4H-zinc sulfide, started as P63mc (form 2)
functional: WC
remark: doubtful: it includes the strain energy of another functional's geometry
relative energy E_rel vs. the P63mc (form 1) polymorph: 0.12 meV atom⁻¹